Simulation summary

Formula; Space group; System; Method; Remark; Result
Pd₄Al₇Co; Amm2; middle pair; GGA-PBEsol; -; "density of states within about 0.4 eV of the Fermi energy 0.549 states/eV per atom; degree of spin polarisation around E_F -27.58 %; net spin magnetisation per cell 1.918 μB; maximum local spin moment 1.241 μB"
Pd4Ni5; I4/mmm; neutral Pd vacancy, 27-atom cell; v2-sregTM; -; "density of states within about 0.4 eV of the Fermi energy 1.086 states/eV per atom; degree of spin polarisation around E_F -64.07 %; net spin magnetisation per cell 15.79 μB; maximum local spin moment 0.905 μB"
TiMoNi₂Al₄; Pmm2; -; BLYP; -; density of states within about 0.4 eV of the Fermi energy 0.662 states/eV per atom
La₂CoZnBi; P4/mmm; neutral point defect Hᵢ, cell size N_atoms = 30; GGA-PBEsol; -; density of states within about 0.4 eV of the Fermi energy 0.408 states/eV per atom
Au3F8; P21/c; -; r2SCAN+D3(BJ); -; density of states within about 0.4 eV of the Fermi energy 0.255 states/eV per atom
B1 InSe; -; point defect Sc_In, site fraction 1/16; SG4; -; density of states within about 0.4 eV of the Fermi energy 0.419 states/eV per atom
Ru₃GeSi₂; P4/mmm; neutral point defect Ru_Si, cell size N_atoms = 24; OFR2; -; density of states within about 0.4 eV of the Fermi energy 0.339 states/eV per atom
CsCu₄Se₃; P4/mmm; -; rev-vdW-DF2; -; density of states within about 0.4 eV of the Fermi energy 0.480 states/eV per atom
La₅In₂As; I4/mcm; point defect Sn_As, site fraction 1/4; r2SCAN+SOC; -; density of states within about 0.4 eV of the Fermi energy 0.897 states/eV per atom
Ti₂Co₃Al₃; P4mm; point defect Si_Al (12-fold site), site fraction 1/12; LDA; -; density of states within about 0.4 eV of the Fermi energy 0.652 states/eV per atom
YScAuAg; F-43m; neutral point defect Oᵢ, cell size N_atoms = 32; GGA-PBEsol; -; density of states within about 0.4 eV of the Fermi energy 0.755 states/eV per atom
MgIr2In; P4/mmm; neutral In vacancy, 32-atom cell; v2-sregTM; -; density of states within about 0.4 eV of the Fermi energy 0.532 states/eV per atom
Ta₃NbCo₁₂; P-6m2; -; r²SCAN; -; density of states within about 0.4 eV of the Fermi energy 0.883 states/eV per atom
LaY4Al5; P4/mmm; -; r²SCAN; -; density of states within about 0.4 eV of the Fermi energy 0.415 states/eV per atom
Pt₃NiCuAl₇; Amm2; neutral point defect V_Pt (next to 7 Al and 1 Ni), cell size N_atoms = 24; optB88-vdW; -; density of states within about 0.4 eV of the Fermi energy 0.407 states/eV per atom
Sc3Zr3FeBi2; P-62m; -; r²SCAN; doubtful: the cells may differ in a second way, such as a distortion that only some of them made, so their differences needn't come from the stated change; density of states within about 0.4 eV of the Fermi energy 1.106 states/eV per atom